- diamond cubic Si, substitutional Zn dopant neighboring a substitutional In dopant, energetically preferred configuration in each charge state: r²SCAN relaxation volume for q = -1, E_F at the VBM 12.7 Å3, defect relaxation volume in charge state -1 at E_F = E_CBM 15.5 Å3, formation energy shift per percent of tensile biaxial (001) strain, q = -1, at E_F = E_V -97 meV/%, minimum ∂E_form/∂ε over orientations, uniaxial tension along [110] with lateral relaxation, charge state -1, Fermi level at E_v -100 meV/%, max. dE_f/dε over orientations (uniaxial stress ∥ [110], tensile ε > 0, q = -1, E_F = E_VBM) 9 meV/%